DFT results

compound, space group, theory, result
Rb2KBP2, C2/c, r2SCAN+rVV10, ΔE_hull 9 meV/atom; cohesive energy 3.20 eV/atom; ρ 2.55 g/cm^3
Y3SbP, Pnma, r2SCAN+rVV10, theoretical band gap Eg 0.00 eV